[HSE06] Be5Fe (space group F-43m), +1.5% [001] uniaxial strain: calculated band gap = 0.00 eV
[GGA-PBEsol] YCrPd6 (space group P4/mmm) (remark: not the ground state): volume = 15.4 Å³/atom
[MS-PBEl] YO2 (space group I41/amd): formation energy = -2.47 eV/atom
[GGA-PBEsol] Zr2PbP (space group P63/mmc), biaxially strained by -0.5% in the (10-10) plane: energy relative to the unstrained cell = 0.231 meV/atom, mean in-plane stress, positive in tension = -0.438 GPa